Simulation summary

According to HSE06 on r2SCAN geometries, a Ga atom (bonded to 4 O; 3.15 Å from the defect) at an O vacancy holding one H (charge -1; as H on metal; the missing O was bonded to 3 In; nearest metals In at 2.0 Å, In at 2.2 Å, In at 2.3 Å, Ga at 3.2 Å and Zn at 3.6 Å) in amorphous InGaZnO4 of low density (4.75 g/cm³) (remark: such values missed their lab check; a learned potential made the glass; it may ionize in a larger cell; metals trap two of the electrons, and in HSE06 such forms are almost never as stable as charge +1) has a quadrupole coupling C_Q of ⁷¹Ga of -15.5 MHz. According to PBEsol on HSE06 geometries, B at the Si position paired with B at the Si position in alpha-quartz SiO2 [No. 154] (charge -1, spin 1/2, about C1 symmetry, nucleus: O with 2 B at 1.59 to 1.61 Å, with the most spin) has an isotropic ¹⁷O hyperfine coupling a of -34.7 MHz, an axial ¹⁷O hyperfine coupling b (A∥ = a + 2b) of -111 MHz, a quadrupole coupling eQVzz/h of ¹⁷O of -9.85 MHz and a net spin on the atom (in its Voronoi cell) of 0.727 electrons.